{"compound": "MgRh2PtB", "space_group": "P4/mmm, No. 123", "system": "P_B, 1-in-8 replacement", "method": "r²SCAN", "density of states within about 0.4 eV of the Fermi level [states/eV per atom]": 0.570}